Simulation summary

The band of the N-H stretch of weakly hydrogen-bonded NH bonded to two Si (one mode per cell) at the reacting site before the step N-H* + SiMe2(NMe2)2 → N-SiMe(NMe2)2* + CH4 on (0001) surface of β-Si3N4 bearing 6.0 NH2 and 6.0 NH per square nanometer (1.5 nm² per periodic cell) was studied in DFT (PBEsol) (remark: not checked against measurements), where its I_IR per cell (E ⊥ surface) equals 18 km/mol.
The band of the Si-H stretch of SiH2 bonded to two Si (2 modes per cell) at the reacting site before the step Si2H5* → SiH* + SiH4(g) (at two bonded surface atoms (Si-Si2H5 and Si-H)) on otherwise H-covered Si(110) (1.3 nm² cell) was studied in DFT (PBEsol) (remark: not checked against measurements), where its I_IR per cell (E ⊥ surface) equals 5.5 km/mol.
The band of the antisymmetric Si-O stretch of O bonded to Hf and two Si (the lower in wavenumber of 2 such; one mode per cell) at the reacting site after the step HfCl4 → HfCl3* + Cl* on bare α-quartz SiO2(0001), closed by siloxane bridges (1.4 nm² cell) was studied in r²SCAN+rVV10 (remark: not checked against measurements; the product may have lower forms), where its I_IR per cell (E ⊥ surface) equals 5.2 km/mol.